hybrid DFT (HSE06) gives K2PbHfTe4 (potassium lead hafnium telluride) in P2/m, No. 10 a lowest optical phonon at the zone centre (negative if imaginary) of 37.00 cm⁻¹. DFT (PBEsol) gives Zn3InO4 (zinc indium oxide) in I-42m, No. 121 a lowest optical phonon at the zone centre (negative if imaginary) of 105.4 cm⁻¹, a resistivity from phonons at 300 K (in the basal plane) of 32.72 μΩ cm, a resistivity from phonons at 300 K (along c) of 37.75 μΩ cm, an electron-phonon coupling constant λ of 0.352 and an electrons' mean free path at 300 K of 8.638 nm. SevenNet-0+D3(BJ) (machine-learned potential) predicts that LuAl2N3 (lutetium aluminum nitride) in Imm2, No. 44 has a lowest optical phonon at the zone centre (negative if imaginary) of 156.9 cm⁻¹. EAM (force field) gives intermetallic AgAl7 in Cmmm, No. 65 a lowest optical phonon at the zone centre (negative if imaginary) of 87.80 cm⁻¹. DFT (r2SCAN) gives intermetallic Pd7Cd in Fm-3m, No. 225 (-1.2% uniaxial strain parallel to [110]) a lowest optical phonon at the zone centre (negative if imaginary) of 89.08 cm⁻¹. DFT (PBEsol) predicts that intermetallic LaPd2Ga in R-3m, No. 166 has a lowest optical phonon at the zone centre (negative if imaginary) of 89.21 cm⁻¹. hybrid DFT (HSE06) predicts that Rb2YBiS4 (rubidium yttrium bismuth sulfide) in P2/m, No. 10 (external pressure of 4 GPa) has a lowest optical phonon at the zone centre (negative if imaginary) of 57.23 cm⁻¹. DFT (PBEsol) gives Zr4Fe2Pd2Bi3Sb in C2, No. 5 a lowest optical phonon at the zone centre (negative if imaginary) of 77.64 cm⁻¹.